Computed values

crystal, case, method, remark, energy from the valence band maximum to the vacuum level (average of both surfaces) [eV], average electron affinity (EA) of the top and bottom surfaces [eV], calculated band gap (counting any surface states) [eV]
freestanding (111)-oriented monoclinic ZrO2 (P21/c) thin film with a thickness of 5 cation layers, surface loading of 3 H2O for every 49 Å² of each face, r2SCAN+rVV10, not checked against measurements; sensitive to the arrangement of H; the k-mesh can miss a band edge, 6.76, 2.44, 4.32